1. two-Si-backed N dangling-bond trap near the Si₃N₄-on-Si(001) interface, 0.0 Å into the Si from interface 2, total charge -1, reaction: N-H + H in a bond of the channel → bare N + H2: r²SCAN (remark: one path at one site in one model; the bonds that change differ from those named; the end is hardly a minimum; not checked against measurements) energy of the final state relative to the neutral dangling bond alone, H2 in the gas and an electron at the conduction edge of Si 0.20 eV